Simulation summary

compound; symmetry; theory; shear modulus [GPa]; Young's modulus [GPa]
YPt5; P6/mmm; r²SCAN; 81; 215